compound  symmetry  functional  result
ScRuRhGa  F-43m  r²SCAN  Drude plasma energy ħΩ_p 5.10 eV; rms band velocity at the Fermi level 4.89 ×10⁵ m/s; λ × ρ0 9.80 ×10⁻¹⁶ Ω m²
Na4Cd3Se5  Pnma  r2SCAN+rVV10  formation energy -1.03 eV atom⁻¹
perovskite LaErO₃  -  r²SCAN  n-type DOS effective mass 3.5 m_0; conduction-band effective DOS at room temperature 1.6e+20 cm^-3; energy of the next conduction band above the lowest one 0.10 eV; mh* 2.8 m_0; m*_DOS,h 7.3 m_0; effective DOS Nv (T = 300 K) 5e+20 cm^-3
Tl3PaF7  Cm  r²SCAN  magnetic moment 0.09 μ_B/atom
Cs2KAlP2  Ibam  r2SCAN+rVV10  EFG Vzz (P) -3.51 ×10²¹ V/m²; ηQ(P) 0.14
FrPuO₄  P4/mmm  r²SCAN  dNN(Pu–O) 1.81 Å; dNN(Fr–O) 3.29 Å
KTh2Se6  Immm  r2SCAN+rVV10  CIELAB lightness L* 61; a* 4; CIELAB b* (+ yellow, − blue) 9; colour coordinate C* (CIELAB) 10
CsMoP₂O₇  P2₁/c  r2SCAN+U  mean Bader effective charge QB of Cs 0.91 e; mean Bader effective charge QB of Mo 2.15 e; mean Bader effective charge QB of P 3.88 e; mean Bader effective charge QB of O -1.55 e
NiGa₃  Pnma  r²SCAN  formation energy -0.21 eV atom⁻¹
(HBr)₂(Se₂Br₂)  P1  r²SCAN  r2SCAN Eg w/o SOC 1.55 eV
Pd8Ga2Al  Immm  r²SCAN  R at λ = 450 nm 60 %; R at λ = 550 nm 61 %; R at λ = 633 nm 61 %; R at λ = 650 nm 61 %
SrAcTcN₄  P2₁/m  r²SCAN  distance to the convex hull 0.0 meV per atom; atomisation energy per atom 5.31 eV atom⁻¹; ρ_calc 6.15 g/cm^3; formation energy per atom including spin-orbit coupling -0.922 eV atom⁻¹